(110)-oriented Sc2SbTe surface (P4/mmm), 8.7 Å slab
functional: DFT (LDA)
theoretical band gap: 0.00 eV